Task: estimate the DFT-PBEsol result for cubic ZrO2 [No. 225].
Answer: effective mass of electrons 0.75 m_0

Q: What does DFT (LDA) give for HgZnPI [No. 25] ((001) in-plane biaxial strain of +1%)?
A: The effective mass of electrons is 0.15 m_0.

Task: estimate the r²SCAN+D3(BJ) result for Al4Te2SeS [No. 143].
Answer: effective mass of electrons 0.56 m_0

Task: estimate the DFT-PBE result for vacancy-ordered double perovskite Rb2TeCl6 [No. 225] ((001) in-plane biaxial strain of -1.2%).
Answer: effective mass of electrons 0.65 m_0